Computed values

amorphous Al2O3 film surface with an areal OH density of 7.2/nm², MoF6 adsorbed on a full inhibitor layer of ethanol (bound by EtOH + OH* → C2H5O* + H2O; 5.4 per nm²), less one molecule per cell,, 1.11 nm² surface unit cell
functional: r2SCAN+rVV10
remark: one patch of a glass that a learned potential made; the slab has a lower form
minimum F(molecule)–Al(surface) distance: 1.99 Å
z-position of the precursor Mo relative to the top heavy atom of the undisturbed layer: -0.1 Å
net Bader charge of the adsorbed molecule: -0.49 e